Computed values

vdW-DF3-opt1 run on tetragonal CsP2RbSr2 (P4mm, #99) finished: hole effective mass (harmonic mean over directions) = 0.739 m0
DFT-LDA run on GaAl4As5 (I-4m2) finished: hole effective mass (harmonic mean over directions) = 0.209 m0
r2SCAN meta-GGA run on trigonal N2ScY (P3m1, #156) finished: hole effective mass (harmonic mean over directions) = 0.405 m0
GGA-PBEsol run on orthorhombic Al6AsP5 (Pmm2, #25) finished: hole effective mass (harmonic mean over directions) = 0.426 m0, Voigt–Reuss–Hill shear modulus = 44.67 GPa, Young's modulus (Voigt–Reuss–Hill average) = 113.9 GPa, Poisson's ratio (Hill) = 0.275, hardness (Vickers, empirical estimate) = 6.745 GPa
optB88-vdW run on monoclinic AgGaP2S2Se4 (C2, #5) (remark: doubtful) finished: hole effective mass (harmonic mean over directions) = 0.671 m0
r2SCAN meta-GGA run on trigonal KNaS2Zn (P3m1, #156) finished: hole effective mass (harmonic mean over directions) = 2.060 m0
r²SCAN+D3(BJ)-ATM run on monoclinic Ba4LuO10Y3 (Cm, #8) (remark: doubtful) finished: hole effective mass (harmonic mean over directions) = 0.919 m0
DFT-LDA run on tetragonal F4O2Rb2Se (I4/mmm, #139) (remark: doubtful) finished: hole effective mass (harmonic mean over directions) = 3.869 m0
r²SCAN+D3(BJ)-ATM run on rhombohedral CLiLuO6Si (R3, #146) (remark: doubtful) finished: hole effective mass (harmonic mean over directions) = 3.091 m0
GGA-PBEsol run on tetragonal Ga2SSi (I-42d, #122) (remark: doubtful) finished: hole effective mass (harmonic mean over directions) = 0.414 m0
r2SCAN meta-GGA run on monoclinic lead antimonate (C2/m, #12) (remark: doubtful) finished: hole effective mass (harmonic mean over directions) = 1.988 m0
mBEEF run on rhombohedral Bi2Ge2STe4 (R3m, #160) finished: hole effective mass (harmonic mean over directions) = 1.244 m0
r2SCAN meta-GGA run on HgTlInSnI4 (Cm) (remark: doubtful) finished: hole effective mass (harmonic mean over directions) = 0.385 m0
GGA-PBEsol run on rhombohedral CdS3Se2Zn4 (R3m, #160) finished: hole effective mass (harmonic mean over directions) = 0.332 m0, Voigt–Reuss–Hill shear modulus = 27.27 GPa, Young's modulus (Voigt–Reuss–Hill average) = 72.21 GPa, elastic constant C11 = 105.6 GPa, elastic constant C12 = 51.87 GPa
r2SCAN meta-GGA run on InGaYP3 (P63mc) finished: hole effective mass (harmonic mean over directions) = 0.337 m0
HLE17 run on triclinic In2MgS2Se2 (P1, #1) finished: hole effective mass (harmonic mean over directions) = 0.702 m0
DFT-LDA run on rhombohedral Al2SeTe (R3m, #160) finished: hole effective mass (harmonic mean over directions) = 0.296 m0
WC+SOC run on rhombohedral KScTe2 (R-3m, #166) finished: hole effective mass (harmonic mean over directions) = 0.224 m0
HSE06 hybrid DFT run on monoclinic PbSSnTe (C2/m, #12) (remark: doubtful) finished: hole effective mass (harmonic mean over directions) = 0.088 m0
rVV10 run on trigonal B2F2PbS3 (P31m, #157) (remark: doubtful) finished: hole effective mass (harmonic mean over directions) = 1.264 m0
r2SCAN meta-GGA run on Li2RbPS4 (I-42m) finished: hole effective mass (harmonic mean over directions) = 2.152 m0
GGA-PBEsol run on LuSnSbO6 (P312) (remark: doubtful) finished: hole effective mass (harmonic mean over directions) = 2.962 m0
r²SCAN+D3(BJ) run on Mg3Cd3HfO8 (C2/m) (remark: doubtful) finished: hole effective mass (harmonic mean over directions) = 0.757 m0
GGA-PBEsol run on trigonal AlB2P2Sb (P3m1, #156) (remark: doubtful: the gap is so narrow that the bands may be inverted) finished: hole effective mass (harmonic mean over directions) = 0.286 m0